GaAsO<sub>4</sub> (space group I-4)
functional: HSEsol
heat of formation: -1.63 eV atom⁻¹
measured: GaAsO4 (P3121): formation enthalpy -240.6 kcal/mol (298 K)

Sn<sub>5</sub>Al<sub>12</sub>CdO<sub>24</sub> (space group Pm), (010) face
functional: DFT (r2SCAN)
specific surface energy: 0.95 J/m^2

In<sub>2</sub>ZnSe<sub>2</sub>S<sub>2</sub> (space group F-43m)
functional: DFT (r2SCAN)
heat of formation: -0.76 eV atom⁻¹

Zr<sub>3</sub>C<sub>2</sub>As<sub>2</sub> (space group R-3m)
functional: DFT (PBEsol)
net magnetic moment μ: 0.00 Bohr magnetons per atom

PtBaSe<sub>3</sub> (space group Pnma)
functional: DFT (r2SCAN)
volume per atom: 25.6 A^3/atom

HfSc<sub>2</sub>AgSr<sub>2</sub>Ba<sub>2</sub>LiO<sub>8</sub>Te<sub>2</sub> (space group I-4m2)
functional: hybrid DFT (HSE06)
calculated smallest valence-to-conduction band separation at the same k-point: 2.97 eV
calculated E<sub>g</sub> (with SOC): 2.70 eV

PbS<sub>3</sub> (space group P2<sub>1</sub>/m)
functional: r2SCAN+rVV10
heat of formation: -0.25 eV atom⁻¹

Zn<sub>2</sub>PtTa<sub>4</sub> (space group P6<sub>2</sub>22), (11-21) face
functional: DFT (r2SCAN)
specific surface energy: 2.53 J/m^2

Al<sub>3</sub>VHfSc (space group R3m)
functional: a learned potential, on a structure that the potential relaxed and DFT didn't
MLIP-relaxed volume (no DFT relaxation): 17.44 A^3/atom
E<sub>f</sub> (MLIP energy and geometry, not DFT-relaxed): -0.415 eV atom⁻¹
machine-learned force field energy above the hull of competing phases (MLFF-optimised geometry, not optimised by DFT): 12 meV/atom

ScRbO<sub>2</sub> (space group I-42d)
functional: DFT (r2SCAN)
crystallographic density D<sub>x</sub>: 3.55 g/cm^3
E<sub>hull</sub> (compound itself excluded from the hull): 26 meV/atom
cohesive energy of the solid: 5.52 eV atom⁻¹

MgLaNaTeO<sub>6</sub> (space group P2<sub>1</sub>)
functional: hybrid DFT (HSE06)
calculated band gap: 4.74 eV

GdFeO3-type PaNaO<sub>3</sub>
functional: DFT (r2SCAN)
crystallographic density D<sub>x</sub>: 6.93 g/cm^3
E<sub>hull</sub> (compound itself excluded from the hull): 10 meV/atom
cohesive energy of the solid: 6.48 eV atom⁻¹

Au<sub>3</sub>Pt<sub>7</sub>Se<sub>20</sub> (space group C2/m)
functional: r2SCAN+rVV10
crystallographic density D<sub>x</sub>: 9.46 g/cm^3
E<sub>hull</sub> (compound itself excluded from the hull): 43 meV/atom
cohesive energy of the solid: 3.87 eV atom⁻¹
N(E<sub>F</sub>): 0.30 per eV per atom

KNaBaO2 (space group P21/m)
functional: hybrid DFT (HSE06)
calculated smallest valence-to-conduction band separation at the same k-point: 4.19 eV

BaRhPdInPb (space group P4/nmm), (111) surface
functional: DFT (r2SCAN)
specific surface energy: 0.82 J/m^2

alpha-Sn
functional: r2SCAN+rVV10
remark: with most of the surface rearranged
elongation of the Wulff shape: 1
particle flatness (Wulff model): 1
weighted surface energy γ̄ (Wulff shape): 0.78 J/m^2
formation energy of a 5 nm nanoparticle: 0.210 eV atom⁻¹
sphericity Ψ of the equilibrium particle shape: 0.98
measured: Sn (I41/amd): mean surface energy 0.685 J/m² (solid-vapour, at the melting point)

Ti<sub>13</sub>Sc<sub>19</sub>N<sub>32</sub> (space group R32), neutral N monovacancy (V<sub>N</sub>), in the nitrogen-rich limit
functional: DFT (r2SCAN)
formation energy E<sub>f</sub>: 3.87 eV

NaSrScMoO6 (space group Pc)
functional: DFT (r2SCAN)
volume per atom: 12.3 A^3/atom

GaAcN<sub>2</sub> (space group Pmmn)
functional: DFT (r2SCAN)
volume per atom: 14.7 A^3/atom

V<sub>5</sub>Ag<sub>8</sub>Na<sub>2</sub>Rb<sub>5</sub>O<sub>20</sub> (space group I-4)
functional: r2SCAN+rVV10
conduction-band density of states effective mass: 1.83 m_e
density of states effective mass of holes m<sub>dh</sub>: 1.72 m_e
minimum CB to CB+1 separation ΔE<sub>min</sub> around the CBM: 0.17 eV
effective electron mass m<sub>n</sub>* in the direction of lowest mass: 0.94 m_e
maximum directional electron effective mass: 2.01 m_e
energy separation between the CBM and the opposite-spin conduction band edge: 0.00 eV

AlAg<sub>2</sub>Ti<sub>2</sub> (space group I4/mmm)
functional: DFT (r2SCAN)
max. atomic moment: 0.72 μB
magnetic polarization J: 0.00 T
magnitude of the spin polarisation of the Fermi-level density of states: 0.00 %
energy gain of the FM state over the most stable alternative spin configuration: -6 meV per magnetic atom

GaScO<sub>3</sub> (space group C2/m)
functional: a fit to the RPA's screening (on r2SCAN's bands)
inverse screening length μ: 1.44 Å⁻¹

W2CoIr3 (space group P21/m)
functional: DFT (r2SCAN)
crystallographic density D<sub>x</sub>: 19.68 g/cm^3
E<sub>hull</sub> (compound itself excluded from the hull): 48 meV/atom
cohesive energy of the solid: 7.24 eV atom⁻¹
N(E<sub>F</sub>): 0.61 per eV per atom

Al<sub>3</sub>BiTe<sub>6</sub> (space group P-31c)
functional: DFT (r2SCAN)
B<sub>0</sub>: 10 GPa